Computed values

Calculations on ordered Ti2Ga0.5Al0.5C (space group P-6m2, hexagonal) with DFT (r2SCAN) yield a minimum Ti–C interatomic distance of 2.10 Å, a minimum Ti–Ga interatomic distance of 2.83 Å and a minimum Ti–Al interatomic distance of 2.89 Å.
Calculations on Ba2AgO2Cl2 (space group I4/mmm, tetragonal) with DFT (r2SCAN) yield a minimum Ag–O interatomic distance of 2.15 Å, a minimum Ba–O interatomic distance of 2.81 Å and a minimum Ag–Cl interatomic distance of 3.03 Å.
Calculations on YAlCO (space group P63mc) with DFT (r2SCAN) yield a minimum Al–O interatomic distance of 1.80 Å, a minimum Al–C interatomic distance of 2.12 Å and a minimum Y–O interatomic distance of 2.28 Å.
With DFT (r2SCAN), we obtain for TaVW2 (space group Fm-3m, cubic) a minimum Ta–W interatomic distance of 2.73 Å and a minimum V–W interatomic distance of 2.73 Å.
Calculations on Ti2VAl (space group P4/mmm) with DFT (r2SCAN) yield a minimum Ti–V interatomic distance of 2.72 Å and a minimum Ti–Al interatomic distance of 2.78 Å.
Calculations on PrAl2Si2 (space group P-3m1, trigonal) with DFT (r2SCAN) yield a minimum Al–Si interatomic distance of 2.51 Å and a minimum Pr–Si interatomic distance of 3.08 Å.
Calculations on Ca5Cu2Ir2O12 (space group P1, triclinic) with DFT (r2SCAN) yield a minimum Ir–O interatomic distance of 1.89 Å, a minimum Cu–O interatomic distance of 1.93 Å and a minimum Ca–O interatomic distance of 2.28 Å.
With DFT (r2SCAN), we obtain for Y4CoInGe4 (space group C2/m, monoclinic) a minimum Co–Ge interatomic distance of 2.38 Å, a nearest-neighbour Ge–Ge distance of 2.63 Å, a minimum In–Ge interatomic distance of 2.86 Å and a minimum Y–Ge interatomic distance of 2.91 Å.
Calculations on NaScTe4 (space group P4/nbm, tetragonal) with r²SCAN+rVV10 yield a nearest-neighbour Te–Te distance of 2.80 Å, a minimum Sc–Te interatomic distance of 3.08 Å and a minimum Na–Te interatomic distance of 3.33 Å.
Calculations on Sm2Zn6Ge3 (space group P-62m) with DFT (r2SCAN) yield a nearest-neighbour Zn–Zn distance of 2.48 Å, a minimum Zn–Ge interatomic distance of 2.49 Å and a minimum Sm–Ge interatomic distance of 3.10 Å.
Calculations on ordered Ba0.75Ca0.25 (space group Fm-3m, cubic) with DFT (r2SCAN) yield a nearest-neighbour Ba–Ba distance of 4.25 Å and a minimum Ba–Ca interatomic distance of 4.25 Å.
Calculations on C11H11F3N2O4S (space group P-1) with r²SCAN+rVV10 yield a minimum O–S interatomic distance of 1.45 Å.
With DFT (r2SCAN), we obtain for SrLa2Zn3 (space group P4/mmm, tetragonal) a minimum La–Zn interatomic distance of 3.22 Å and a minimum Sr–Zn interatomic distance of 3.40 Å.
Calculations on TlAgTiTe3 (space group P21/m, monoclinic) with r²SCAN+rVV10 yield a minimum Ti–Te interatomic distance of 2.72 Å, a minimum Ag–Te interatomic distance of 2.73 Å and a minimum Tl–Te interatomic distance of 3.39 Å.
Calculations on CaCuV2O7 (space group P2/c, monoclinic) with r²SCAN+U yield a minimum V–O interatomic distance of 1.63 Å, a minimum Cu–O interatomic distance of 1.92 Å and a minimum Ca–O interatomic distance of 2.28 Å.
With r²SCAN+rVV10, we obtain for ZrTe2At2 (space group P-1) a nearest-neighbour Te–Te distance of 2.70 Å, a minimum Zr–Te interatomic distance of 2.96 Å and a minimum Zr–At interatomic distance of 3.05 Å.